Simulation summary

Crystal; System; Method; Remark; Arrhenius parameter Ea of molecular desorption at 250 °C [eV]; log₁₀ of the Arrhenius prefactor for desorption of the intact molecule, in s⁻¹, at 250 °C; log10(k_des/s⁻¹) for molecular desorption at 150 °C; log10(k_des/s⁻¹) for molecular desorption at 250 °C; log10(k_des/s⁻¹) for molecular desorption at 350 °C
methylated a-SiO2 slab modeling SiOCH, bearing 2.8 Si-CH3 groups and 1.4 OH groups per nm²; "HfCl4 adsorbed on a full inhibitor layer of butylphosphonic acid (bound by BuPO3H2 + OH* → PC4H10O3* + H2O; 0.7 per nm²), 1.45 nm² cell"; transition-state theory on r2SCAN+rVV10; "not checked against measurements; one patch of a glass that a learned potential made; the slab may have a lower form; with estimated vibrations"; 1.67; 17.5; -2.5; 1.4; 3.9